{"formula": "monoclinic ZrO2", "case": "Ti at the Zr position paired with La at the Zr position, most favourable atomic arrangement for each defect charge", "xc": "DFT-HSE06", "remark": "not checked against measurements", "relaxation volume ΔV_rel of the -2 charge state, Fermi energy at the valence band edge [Å3]": 12.1, "Ω_rel for q = -2 with EF at the conduction-band minimum [Å3]": 13.2}
{"formula": "3C-SiC", "case": "Si vacancy defect paired with C on the Si site, most favourable atomic arrangement for each defect charge", "xc": "DFT-HSE06", "remark": "the spin is unsure; not checked against measurements", "Ω_rel at q = 0 [Å3]": -6.7, "biaxial strain coefficient of the defect formation energy ((001) plane, tensile positive), lowest value over all orientations, charge state 0 [meV/%]": 52, "upper bound over defect orientations of the formation energy change per unit tensile biaxial strain in the (001) plane, defect charge 0 [meV/%]": 166, "dE_f/dε for uniaxial stress ∥ [110] (ε > 0 in tension, q = 0, min. over orientations) [meV/%]": 5, "strain derivative of the defect formation energy for uniaxial stress along [110] (tensile strain positive), charge state 0, maximum over defect orientations [meV/%]": 98}
{"formula": "polar orthorhombic HfO2", "sg": "Pca2_1", "case": "H interstitial paired with Y at the Hf position, most favourable atomic arrangement for each defect charge", "xc": "DD-r2SCAN", "remark": "not checked against measurements", "Ω_rel at q = 0 [Å3]": 7.9, "biaxial strain coefficient of the formation energy, (001) plane, tensile strain positive, charge state q = 0 [meV/%]": -151, "formation energy change per unit tensile strain under [100] uniaxial stress, defect charge 0 [meV/%]": -43}
{"formula": "GaN", "case": "N self-interstitial paired with Al at the Ga position, most favourable atomic arrangement for each defect charge", "xc": "DD-r2SCAN", "remark": "not checked against measurements", "relaxation volume ΔV_rel of the +1 charge state, Fermi energy at the valence band edge [Å3]": 10.8, "Ω_rel for q = +1 with EF at the conduction-band minimum [Å3]": 16.8, "rate of change of the formation energy with equibiaxial tensile strain in (001), charge +1, Fermi level at the top of the valence band [meV/%]": -247, "strain derivative of the defect formation energy for uniaxial stress along [100] (tensile strain positive), charge state +1, EF at the VBM, minimum over defect orientations [meV/%]": -104, "max. dE_f/dε over orientations (uniaxial stress ∥ [100], tensile ε > 0, q = +1, EF = E_VBM) [meV/%]": -40}